DFT results

compound & symmetry & functional & magnetic moment per atom [Bohr magnetons per atom] \\
\hline
K2Ge2Cr2O7 & P1, triclinic & r2SCAN & 0.00 \\